Simulation summary

formula & symmetry & case & method & result \\
\hline
rhombohedral TaNbCN(11-20) surface & R3m & 7.8 Å thick layer & DFT (PBEsol) & average nearest-neighbor distance 2.092 angstrom; film thickness t from the outermost nuclear positions 6.330 angstrom; min. internuclear distance 2.055 angstrom \\
rhombohedral Ti4C3N(11-20) surface & R-3m & 7.6 Å thick layer & DFT (PBEsol) & average nearest-neighbor distance 2.061 angstrom; film thickness t from the outermost nuclear positions 6.088 angstrom; min. internuclear distance 1.996 angstrom \\
tetragonal Sc3In2N5(110) surface & I4/mmm & 6.9 Å thick layer & DFT (PBE) & average nearest-neighbor distance 2.229 angstrom; film thickness t from the outermost nuclear positions 4.690 angstrom; min. internuclear distance 2.180 angstrom \\
rhombohedral ScAlO3(11-20) surface & R3c & 7.6 Å thick layer & r2SCAN meta-GGA & average nearest-neighbor distance 1.893 angstrom; film thickness t from the outermost nuclear positions 6.687 angstrom; min. internuclear distance 1.799 angstrom \\
monoclinic InGaAl2Sb4(010) surface & Cm & 8.8 Å thick layer & r2SCAN meta-GGA & average nearest-neighbor distance 2.677 angstrom; film thickness t from the outermost nuclear positions 7.475 angstrom; min. internuclear distance 2.632 angstrom \\
hexagonal Hf2S(10-10) surface & P63/mmc & 5.8 Å thick layer & DFT (PBEsol) & average nearest-neighbor distance 2.516 angstrom; film thickness t from the outermost nuclear positions 4.431 angstrom; min. internuclear distance 2.486 angstrom \\
orthorhombic RuB2(100) surface & - & 5.7 Å thick layer & DFT (PBEsol) & average nearest-neighbor distance 1.850 angstrom; film thickness t from the outermost nuclear positions 4.114 angstrom; min. internuclear distance 1.697 angstrom \\
hexagonal InAlO3(10-10) surface & P63/mmc & 11.3 Å thick layer & DFT (PBEsol) & average nearest-neighbor distance 1.912 angstrom; film thickness t from the outermost nuclear positions 10.53 angstrom; min. internuclear distance 1.749 angstrom \\
SnGePBr & - & sheet & DFT (PBEsol) & average nearest-neighbor distance 2.575 angstrom; vertical distance between the top and bottom atoms 8.900 angstrom; a-axis length 3.824 angstrom; unit-cell parameter b 4.486 angstrom; average distance from Br to its 2 nearest neighbors 2.840 angstrom \\
beta-Ag2Te(010) surface & - & 4.5 Å thick layer & DFT (PBE) & average nearest-neighbor distance 2.733 angstrom; film thickness t from the outermost nuclear positions 3.426 angstrom; min. internuclear distance 2.688 angstrom \\
melilite-type La2Si3N4O3(100) surface & - & 3.9 Å thick layer & DFT (PBEsol) & average nearest-neighbor distance 1.799 angstrom; film thickness t from the outermost nuclear positions 2.210 angstrom; min. internuclear distance 1.635 angstrom \\
AuCuSb2 & P-3m1 & (10-10) surface, 7.5 Å film & DFT (PBE) & average nearest-neighbor distance 2.662 angstrom; film thickness t from the outermost nuclear positions 5.964 angstrom; min. internuclear distance 2.626 angstrom \\